Calculated properties

Calculations on atomic H coadsorbed with acetylacetonate on Ru(10-15) (acac preadsorbed at 1.8 per nm²) (1.69 nm² cell, acac: acetylacetonate) with rev-vdW-DF2 yield a net Bader charge on the adsorbate of -0.28 e, a work function change on adsorption of 0.00 eV and a highest harmonic wavenumber of the adsorbate of 1137 cm-1.
Calculations on tetrakis(ethylmethylamido)hafnium adsorbed on a full inhibitor layer of acetic acid (bound by AcOH + OH* → C2H3O2* + H2O; 6.7 per nm²), less one molecule per cell, on amorphous HfO2 with 6.7 OH/nm² (surface cell area 1.19 nm²) with transition-state theory on ωB97M-V//r2SCAN+rVV10 (remark: not checked against measurements; crowded by its periodic images; one patch of a glass that a learned potential made; with estimated vibrations) yield a log10 of the rate constant of molecular desorption in s⁻¹ (150 °C) of 10.9.
With r2SCAN ΔSCF, we obtain for gallium-site yttrium in monoclinic InGaZnO4 [P2/m, No. 10] (Ga and Zn ordered in rows, charge 0, atom: Ga with 5 O at 1.86 to 2.20 Å, 4.6 Å from the defect) (remark: such values missed their lab check, which had only other elements) a core-level Ga 2p binding-energy shift (relative to the perfect crystal) of -0.09 eV, an initial-state part of the Ga 2p shift (relative to the perfect crystal) of -0.09 eV and a final-state (screening) part of the Ga 2p shift (relative to the perfect crystal) of 0.00 eV.
Calculations on an N atom (in C12H31N4W; bonded to C and W; N-C 1.43 Å, N-W 1.76 Å) of reacted W(NtBu)2(NMe2)2 (turned into C12H31N4W (with H from the slab, on O)) on α-quartz SiO2(0001) with 9.7 geminal silanols per nm² (coverage 0.70 per nm²) with r2SCAN on r2SCAN+rVV10 geometries (remark: other products may be lower) yield a Bader charge of N (ground state) of -1.22 e, a Bader charge of N (with the core hole, counting its charge) of -1.11 e and an adsorbate's gain of Bader electrons with the core hole (which overstates the charge transfer) of 0.12.
Calculations on the reaction Hhfac → hfac* + H* (by O-H scission; Hhfac = hexafluoroacetylacetone (enol)) on bare Mo(110) surface (surface cell area 1.12 nm²) with rev-vdW-DF2//r2SCAN+rVV10 (remark: not checked against measurements) yield a reaction energy (from the separated reactants to the adsorbed products, with the surface annealed) of -4.47 eV.
Calculations on gaseous SiH3(SMe) (name: (methanethiolato)silane) with ωB97X-D3(BJ) yield a zero-point energy of 1.759 eV.
With LAK ΔSCF on r2SCAN geometries, we obtain for an In atom (neighbours O at 2.10, 2.10, 2.11, 2.12 and 2.15 Å; nearest metal In at 3.12 Å) in amorphous oxide of In and Ga in the atomic ratio 1:1 (pristine, quenched model 2) (remark: not checked against measurements; a learned potential made the glass) a core-level In 3d binding-energy shift (relative to its element's mean in the defect-free film) of 0.14 eV.
With r2SCAN-D4//ωB97X-D3(BJ), we obtain for the gas-phase dissociative electron attachment e⁻ + AlMe2(StBu) → AlMe2⁻ + StBu (remark: not checked against measurements) a thermochemical threshold energy at 0 K of 3.10 eV.
With DFT (PBEsol), we obtain for calcium-doped Hf0.5Zr0.5O2 in the polar Pca2_1 phase, Ca on 3.12% of cation sites with compensating V_O on 1.56% of O sites ((001)-oriented film at -1% epitaxial strain, biaxial, one Zr16Hf15CaO63 special quasirandom structure, uniform switching through the Pbcm phase, oxygen ions passing through the cation planes) (remark: the same calculation in r2SCAN+rVV10 missed its lab check; real films switch at far lower fields) an intrinsic coercive field from the path's steepest slope (forward) of 18.5 MV/cm and an intrinsic coercive field from the path's steepest slope (backward) of 19.8 MV/cm.
With HSE06 hybrid DFT, we obtain for the hydrogen interstitial next to silicon-site magnesium in 4H-SiC (4H polytype, charge 0, spin 1/2, on the quasi-cubic site of Si, about C1 symmetry, nucleus: Mg with 1 H at 1.75 Å and 5 C at 2.00 to 2.60 Å, part of the defect, 2.07 Å from the atom with the most spin) (remark: rough, as it's sensitive to the k-mesh; the isotropic part lacks core polarization) an isotropic ²⁵Mg hyperfine coupling a of 6.98 MHz and an axial ²⁵Mg hyperfine coupling b (A∥ = a + 2b) of -4.04 MHz.
Calculations on C2H6_ads on copper (111) with rev-vdW-DF2 yield a longest C-H bond length within the adsorbate of 1.11 Å and a C-C bond length within the adsorbate of 1.52 Å.
Calculations on a C atom (in C8H24N4Ta; bonded to 3 H and N; one of 7 alike) of reacted Ta(NMe2)5 (split into C8H24N4Ta (on Si and Ti) and C2H6N (on Ti)) on bare C54-TiSi2(001) (coverage 0.64 per nm²) with PBEsol ΔSCF on r2SCAN+rVV10 geometries (remark: not checked against measurements; the thin slab distorts; the surface is metastable, as it has a lower form; other products may be lower) yield a core-level C 1s binding-energy shift (relative to C bonded to 3 H and N in gaseous Ta(NMe2)5, after adding the adsorbate-free surface's work function) of -1.53 eV.
With DFT (PBEsol), we obtain for Al segregated at the Σ3 (111)[1-10] symmetric tilt grain boundary in fcc Rh (0.75 nm² per solute atom) (remark: the same calculation in r2SCAN missed its lab check) a segregation energy from a substitutional site in bulk Rh (negative if bound) (most stable site) of -0.08 eV.
With PBEsol on r2SCAN+rVV10 geometries, we obtain for a free-standing (100) film of 6 cation layers cut from θ (C2/m) Al2O3 (indexed on a 11.8 × 2.9 × 5.6 Å cell, 2×1 cell, with 1 × (O replaced by 2 F) on each face per 33 Å² cell) (remark: not checked against measurements) a surface energy (mean of both faces, relative to the crystal and free HF and H2O at 0 K) of 0.47 J/m², an energy relative to the bulk α (corundum, R-3c) phase and free HF and H2O at 0 K of 173.6 meV per cation, an energy of the crystal that it was cut from relative to the bulk α (corundum, R-3c) phase of 94.7 meV per cation, an energy change from the bare film (per O replaced by 2 F, taking up HF and giving off H2O, negative if favorable) of -0.538 eV and a magnitude of the difference between its faces' vacuum levels of 0.00 eV.
With CCSD(T)//ωB97X-D3(BJ), we obtain for Cl⁻ formation via the gas-phase ion-pair process TaCl + e → Cl⁻ + Ta⁺ + e (remark: not checked against measurements; includes a large, rough spin-orbit shift; a ground state's spin is unsure; an atom's spin-orbit lowering may be too small) a thermochemical threshold energy at 0 K of 8.40 eV.
Calculations on a nitrogen vacancy defect next to silicon-site boron in β-Si3N4 [P6_3/m, No. 176] (charge -1, spin 1/2, on the N site with 3 Si at a mean 1.73 Å, about Cs symmetry, nucleus: Si with 3 N at 1.81 to 1.83 Å, with the most spin, mean of 2 alike) with HSE06 hybrid DFT (remark: this charge is never the stable one) yield a net spin on the atom (in its Voronoi cell) of 0.302 electrons, a net s spin on the atom (in its PAW sphere) of 0.101 electrons, a net p spin on the atom (in its PAW sphere) of 0.079 electrons and a net d spin on the atom (in its PAW sphere) of 0.002 electrons.
Calculations on the NiSi(111) slab with one Zn atom substituted at the Si site 0.3 Å below its Ni/Si-terminated surface (c > a > b cell setting) with rev-vdW-DF2 (remark: this method missed its lab check on pure metals) yield a substitution energy (Zn taken from solid Zn, Si returned to solid Si) of 0.32 eV and a segregation energy (from the like site 4.9 Å deep, negative if this site is favored) of -0.33 eV.
Calculations on the gas-phase reaction VO(OtBu)3 → VO(OH)(OtBu)2 + Me2C=CH2 with PBE0-D3(BJ) (remark: not checked against measurements) yield a reaction enthalpy at 298 K of 83.0 kJ/mol and a reaction entropy at 298 K and 1 bar of 200 J/(mol K).
Calculations on the Ir(111) slab with a single Ag-for-Ir substitution at 4.4 Å depth with RPBE on rescaled rev-vdW-DF2 geometries (remark: the same calculation in rev-vdW-DF2 missed its lab check on pure metals) yield a substitution energy (Ag taken from solid Ag, Ir returned to solid Ir) of 1.62 eV.
Calculations on gas-phase ligand exchange between SiHCl3 and SiH(CH3)3 to form SiH2Cl2 and SiCl(CH3)3 with PBE0-D3(BJ)//ωB97X-D3(BJ) (remark: not checked against measurements) yield a reaction enthalpy at 298 K of -20.7 kJ/mol.
Calculations on the reactant complex of the gas-phase reaction HfCpCl3 + Si(OCH3)(OSiH3)3 → Hf(OSi(OSiH3)3)CpCl2 + CH3Cl (singlet; second reactant: a molecular model of a methoxy group; surface modeled: silica) with ωB97X-D3(BJ) yield an entropy at 298 K and 1 bar relative to the separated reactants of -265.3 J/(mol K), a Hf-O distance (additional bond between the two reactants) of 2.36 Å, a Hf-O Mayer bond order (additional bond between the two reactants) of 0.24 and a total Hirshfeld charge on the first reactant's atoms of -0.15 e.
With B2GP-PLYP-D3(BJ)//ωB97X-D3(BJ), we obtain for the gas-phase dissociative electron attachment e⁻ + SeH(vinyl) → Se(vinyl) + H⁻ (remark: not checked against measurements) a thermochemical threshold energy at 0 K of 2.51 eV.
Calculations on the gas-phase dissociative electron attachment e⁻ + LaCl2(OMe) → LaCl(OMe)⁻ + Cl with ωB97M-V//ωB97X-D3(BJ) (remark: not checked against measurements) yield a thermochemical threshold energy at 0 K of 4.47 eV.
Calculations on phosphorus-site fluorine in InP with HSE06 hybrid DFT (remark: a lower state may be missing) yield a highest stable charge of 2 e.